Calculated properties

Formula; Symmetry; lab value; Theory; Result
cubic boron phosphide; -; refractive index = 3.34 (at 458 nm, 298 K, Brewster angle), electronic permittivity = 8.6 (zincblende); r²SCAN shifted to the HSE06 gap; "refractive index at long wavelengths 2.83; electronic permittivity 8.02; refractive index at 589 nm 2.95; onset of direct absorption at 1 per μm 4.34 eV; calculated onset above band gap 2.38 eV; onset of direct absorption at 10 per μm 4.43 eV"
intermetallic LaIrAl11; C2/m, no. 12; -; DFT-r2SCAN; "states at Fermi level with spin-orbit coupling 0.37 per eV per atom; cohesive energy with spin-orbit coupling 4.17 eV/atom"